| crystal | case | functional | remark | result |
|---|---|---|---|---|
| oxygen vacancy (V_O) in the vicinity of the Al₂O₃/Si(001) interface | 6.7 Å into the amorphous Al₂O₃ film, measured from interface 1 (top (001) surface of Si in contact with Al₂O₃), site with 3-fold coordination to Al | TASK | one site in one model; a metastable level in HSE06; includes a wider rearrangement of the stack; not converged with the cell's size; a lower structure may be missing; the same calculation in HSE06 missed its lab check | (+2/+1) charge transition level above the Si VBM 0.40 eV |
| a Si dangling bond (backed by two Si and one O) near the interface of HfO2/SiO2 on Si(001) (model 2) | 0.6 Å into the Si from interface 1, the upper (001) face of Si against SiO2 | HSE06 hybrid DFT | one site in one model; this method failed its lab check | (+1/0) charge transition level above the Si VBM 0.25 eV; (0/-1) charge transition level above the Si VBM 1.09 eV |
| nitrogen vacancy (V_N) in the vicinity of the Si₃N₄/Si(111) interface | 2.2 Å from interface 2 in a-Si₃N₄, coordinated by 3 Si | HISS | one site in one model; one charge is only metastable; the same calculation in HSE06 missed its lab check | (0/-1) charge transition level above the Si VBM -0.30 eV |
| a Si vacancy near the interface of SiO2 on Si(001) (model 3) | 8.8 Å into the Si from interface 2, at a site bonded to 4 Si | TASK | one site in one model; the defect moves or rebonds away from this site; the same calculation in HSE06 missed its lab check | (0/-1) charge transition level above the Si VBM 0.52 eV |
| F-decorated O vacancy close to the interface of HfO₂ on Si(001) | 0.3 Å into the amorphous HfO2 from interface 1, the upper (001) face of Si against HfO2 | HSE06 hybrid DFT | one site in one model; a metastable level; this method missed its lab check | (0/-1) charge transition level above the Si VBM 0.76 eV |
| interstitial H near the interface of Si4O5N2 on Si(001) | 1.9 Å into the amorphous Si4O5N2 from interface 2, bonded to 1 N at charge +1, bonded to 1 Si at charge -1 | HSE06 hybrid DFT | one site in one model; one charge is only metastable; this method missed its lab check | (+1/0) charge transition level above the Si VBM 1.46 eV; E_CBM(Si) − ε(+1/0) -0.33 eV; (+1/0) charge transition level above the VBM of amorphous Si₄O₅N₂ 3.73 eV; CTL (+1/0) depth below the a-Si₄O₅N₂ CBM 2.27 eV |
| interstitial H near the interfaces of the Hf₀.₅Zr₀.₅O₂/SiO₂ stack on Si(001) | 4.8 Å into the amorphous Hf0.5Zr0.5O2 from interface 2, the first interface of SiO2 with Hf0.5Zr0.5O2, bonded to 1 O at charge +1, bonded to 1 Hf + 2 Zr at charge -1 | HISS | one site in one model; a metastable level in HSE06; the H stays a proton, with its electrons on the stack's own atoms; the same calculation in HSE06 missed its lab check | (+1/0) charge transition level above the Si VBM 1.41 eV |
| an O vacancy near the interface of ZrO2/SiO2 on Si(001) | 2.2 Å into the amorphous SiO2 from interface 1, the upper (001) face of Si against SiO2, at a site bonded to 2 Si | HSE06 hybrid DFT | one site in one model; one charge is only metastable; not converged with the cell's size; this method missed its lab check | (+2/0) charge transition level above the Si VBM -0.89 eV; E_CBM(Si) − ε(+2/0) 2.02 eV; (+2/0) charge transition level above the VBM of amorphous SiO₂ 2.90 eV; CTL (+2/0) depth below the a-SiO₂ CBM 4.58 eV; (+2/0) charge transition level above the VBM of amorphous ZrO₂ 2.20 eV; CTL (+2/0) depth below the a-ZrO₂ CBM 2.87 eV |